O vacancy with added 2 H near the interface of SiO2 on Si(001) (model 2), 1.4 Å deep in a-SiO2, measured from interface 1; HSE06 (remark: one site in one model; not checked against measurements); binding energy of 2 H relative to free atoms (positive = bound), in charge state 0 before and after: 5.03 eV; energy released on binding 2 free H atoms, EF = E_VBM of Si: 5.03 eV; energy released on binding 2 free H atoms, EF at mid-gap of Si: 5.03 eV; E_bind (positive = bound) referenced to 2 H atoms in vacuum, EF = EC of Si: 5.03 eV
Si vacancy with added 2 H near the interface of SiO2 on the polar faces of 4H-SiC, 0.7 Å into the 4H-SiC from its (0001) silicon-face interface with SiO2 (interface 1); HSE06 (remark: one site in one model; the defect moves or rebonds away from this site; includes a wider rearrangement of the stack; a broken-symmetry spin state; not checked against measurements); binding energy of 2 H relative to free atoms (positive = bound), in charge state 0 before and after: 7.16 eV
O vacancy decorated with 2 H atoms in the interfacial region of Al2O3 on Al0.25Ga0.75N(0001), amorphous Al2O3 on Al0.25Ga0.75N(0001) (Ga face), interface no. 1, 0.8 Å from the interface into the Al2O3; r2SCAN (remark: one site in one model; not checked against measurements); binding energy of 2 H relative to free atoms (positive = bound), in charge state 0 before and after: 4.68 eV; energy released on binding 2 free H atoms, EF = E_CBM of Al0.25Ga0.75N: 4.68 eV
O-vacancy–2H complex near the interface of an Al2O3 overlayer on Ge(001), a-Al2O3 region, 0.4 Å from interface 1 (top face of Ge(001) facing Al2O3); HISS (remark: one site in one model; the passivant doesn't stay bonded at the defect; not checked against measurements); binding energy of 2 H relative to free atoms (positive = bound), in charge state 0 before and after: 5.74 eV; energy released on binding 2 free H atoms, EF at mid-gap of Ge: 5.74 eV; E_bind (positive = bound) referenced to 2 H atoms in vacuum, EF = EC of Ge: 5.74 eV
silicon vacancy with 2 added hydrogen atoms near the interface of Si4O5N2 on silicon(001), 1.0 Å deep in Si, measured from interface 1; HISS (remark: one site in one model; includes a wider rearrangement of the stack; not checked against measurements); binding energy of 2 H relative to free atoms (positive = bound), in charge state 0 before and after: 6.78 eV; energy released on binding 2 free H atoms, EF = E_VBM of Si: 6.08 eV; energy released on binding 2 free H atoms, EF at mid-gap of Si: 6.78 eV; E_bind (positive = bound) referenced to 2 H atoms in vacuum, EF = EC of Si: 6.78 eV
V_O decorated with 2 H near the interface between Al2O3 and the (0001) face of 4H-SiC, 0.8 Å inside the amorphous Al2O3 layer from interface 1, which it forms with the Si face ((0001)) of 4H-SiC; r2SCAN (remark: one site in one model; includes a wider rearrangement of the stack; not checked against measurements); binding energy of 2 H relative to free atoms (positive = bound), in charge state 0 before and after: 4.61 eV; binding energy (positive if bound) relative to 2 free H atoms (Fermi level at mid-gap of 4H-SiC): 4.74 eV; binding energy (positive if bound) relative to 2 free H atoms (Fermi level at the CBM of 4H-SiC): 4.61 eV
an O vacancy with added 2 H near the interface of orthorhombic Hf0.5Zr0.5O2(100) on amorphous Al2O3, 0.7 Å into the amorphous Al2O3 from interface 1; HISS (remark: one site in one model; a lower structure may be missing; the passivant doesn't stay bonded at the defect; not checked against measurements); binding energy (positive if bound) relative to 2 free H atoms (Fermi level at the VBM of orthorhombic Hf0.5Zr0.5O2): 11.04 eV
Ga vacancy with added 2 H near the interface of pseudomorphic Al0.25Ga0.75N on GaN(0001), 4.2 Å into the Al0.25Ga0.75N from interface 1, the Ga face, (0001), of GaN against Al0.25Ga0.75N; HISS (remark: one site in one model; a broken-symmetry spin state; not checked against measurements); binding energy of 2 H relative to free atoms (positive = bound), in charge state +1 before and after: 9.48 eV
N-vacancy–2H complex near the interface of a Si3N4 overlayer on Si(001), 0.3 Å deep in a-Si3N4, measured from interface 1; HISS (remark: one site in one model; a nearby site is lower; a lower state of another sort isn't counted; not checked against measurements); binding energy of 2 H relative to free atoms (positive = bound), in charge state +1 before and after: 8.74 eV; energy released on binding 2 free H atoms, EF = E_VBM of Si: 8.74 eV
a Si vacancy with added 2 H near the interface of Si2N2O on Si(001), 3.5 Å into the Si from interface 1; r2SCAN (remark: one site in one model; not checked against measurements); binding energy of 2 H relative to free atoms (positive = bound), in charge state -2 before and after: 6.40 eV
O-vacancy defect with 2 added H near the interface of amorphous SiO2 on amorphous InGaZnO4, model 2, 1.2 Å deep in a-InGaZnO4, measured from interface 1; r2SCAN (remark: one site in one model; the defect moves or rebonds away from this site; an unsure charge correction; a lower structure may be missing; the passivant doesn't stay bonded at the defect; not checked against measurements); Eb relative to 2 free H atoms (positive if bound), EF at the VBM of a-InGaZnO4: 8.42 eV; binding energy of 2 H relative to free atoms (positive = bound), with the Fermi level at midgap of amorphous InGaZnO4: 6.91 eV; energy released on binding 2 free H atoms, for EF = E_CBM of amorphous InGaZnO4: 5.40 eV
In vacancy decorated with 2 H atoms near the amorphous HfO2/amorphous In2O3 interface, 3.0 Å deep in a-In2O3, measured from interface 1; r2SCAN (remark: one site in one model; includes a wider rearrangement of the stack; not checked against measurements); energy released on binding 2 free H atoms, for EF = E_CBM of amorphous In2O3: 8.52 eV